DFT results

formula	symmetry	functional	result
Sc2Pd9Bi	P4/mmm	r2SCAN meta-GGA	mean Bader charge (Sc) 1.67 e; mean Bader charge (Pd) -0.45 e; mean Bader charge (Bi) 0.71 e
Zr4NbFe5	P4/mmm, tetragonal	r2SCAN meta-GGA	mean Bader charge (Zr) 1.23 e; mean Bader charge (Nb) 0.74 e; mean Bader charge (Fe) -1.13 e
YFe(AsO4)2	I-4m2, tetragonal	r2SCAN+U	mean Bader charge (Y) 2.31 e; mean Bader charge (Fe) 2.05 e; mean Bader charge (As) 2.83 e; mean Bader charge (O) -1.25 e
CsLaCdSe3	Cmcm, orthorhombic	r2SCAN+rVV10	mean Bader charge (Cs) 0.81 e; mean Bader charge (La) 1.85 e; mean Bader charge (Cd) 0.65 e; mean Bader charge (Se) -1.10 e
Ca3Ga2Cl8	C2/m, monoclinic	r2SCAN+rVV10	mean Bader charge (Ca) 1.59 e; mean Bader charge (Ga) 0.78 e; mean Bader charge (Cl) -0.79 e
BiSbO4	P2_1/c, monoclinic	r2SCAN meta-GGA	mean Bader charge (Bi) 2.05 e; mean Bader charge (Sb) 3.06 e; mean Bader charge (O) -1.28 e
FeNiRh2	I-4m2, tetragonal	r2SCAN meta-GGA	mean Bader charge (Fe) 0.67 e; mean Bader charge (Ni) 0.04 e; mean Bader charge (Rh) -0.36 e
InGa3Sn2	Cmcm, orthorhombic	r2SCAN meta-GGA	mean Bader charge (In) 0.24 e; mean Bader charge (Ga) -0.14 e; mean Bader charge (Sn) 0.09 e
ZrMnSi2	Immm, orthorhombic	r2SCAN meta-GGA	mean Bader charge (Zr) 1.47 e; mean Bader charge (Mn) 0.06 e; mean Bader charge (Si) -0.76 e
CsCrUO6	P2_1/c, monoclinic	r2SCAN+U	mean Bader charge (Cs) 0.92 e; mean Bader charge (Cr) 2.13 e; mean Bader charge (U) 3.08 e; mean Bader charge (O) -1.02 e
Bi2PdF8	C2/m, monoclinic	r2SCAN+rVV10	mean Bader charge (Bi) 2.28 e; mean Bader charge (Pd) 1.35 e; mean Bader charge (F) -0.74 e
Rb6BaBr8	Fm-3m, cubic	r2SCAN+rVV10	mean Bader charge (Rb) 0.84 e; mean Bader charge (Ba) 1.54 e; mean Bader charge (Br) -0.82 e
AgAu4Zn2Si	R-3m, rhombohedral	r2SCAN meta-GGA	mean Bader charge (Ag) 0.08 e; mean Bader charge (Au) -0.52 e; mean Bader charge (Zn) 0.57 e; mean Bader charge (Si) 0.88 e
Fe4PtAl5	P4/mmm, tetragonal	r2SCAN meta-GGA	mean Bader charge (Fe) -1.59 e; mean Bader charge (Pt) -2.16 e; mean Bader charge (Al) 1.71 e
Fe2CrAl	P4mm, tetragonal	r2SCAN meta-GGA	mean Bader charge (Fe) -0.88 e; mean Bader charge (Cr) 0.38 e; mean Bader charge (Al) 1.37 e
Ca2Cu3Zn4Al	P-4m2, tetragonal	r2SCAN meta-GGA	mean Bader charge (Ca) 1.41 e; mean Bader charge (Cu) -0.58 e; mean Bader charge (Zn) -0.49 e; mean Bader charge (Al) 0.90 e
In2Sn3Br8	C2/m, monoclinic	r2SCAN+rVV10	mean Bader charge (In) 0.74 e; mean Bader charge (Sn) 1.17 e; mean Bader charge (Br) -0.62 e
La5Pd2In19	P4/mmm, tetragonal	r2SCAN meta-GGA	mean Bader charge (La) 1.24 e; mean Bader charge (Pd) -0.88 e; mean Bader charge (In) -0.23 e
MnNb3O8	Cm, monoclinic	r2SCAN+U	mean Bader charge (Mn) 1.58 e; mean Bader charge (Nb) 2.75 e; mean Bader charge (O) -1.23 e
RbCdBrCl2	P4/mmm, tetragonal	r2SCAN+rVV10	mean Bader charge (Rb) 0.89 e; mean Bader charge (Cd) 1.20 e; mean Bader charge (Br) -0.67 e; mean Bader charge (Cl) -0.71 e
K3Y3USe8	R-3m, rhombohedral	r2SCAN+rVV10	mean Bader charge (K) 0.81 e; mean Bader charge (Y) 1.97 e; mean Bader charge (U) 1.99 e; mean Bader charge (Se) -1.29 e
C11H11N3O2	Cc, monoclinic	r2SCAN+rVV10	mean Bader charge (C) 0.35 e; mean Bader charge (H) 0.14 e; mean Bader charge (O) -1.22 e; mean Bader charge (N) -0.99 e
Cu2NiSnS4	P1, triclinic	r2SCAN meta-GGA	mean Bader charge (Cu) 0.56 e; mean Bader charge (Ni) 0.73 e; mean Bader charge (Sn) 1.51 e; mean Bader charge (S) -0.84 e
Ca3Ag2	Immm, orthorhombic	r2SCAN meta-GGA	mean Bader charge (Ca) 1.26 e; mean Bader charge (Ag) -1.89 e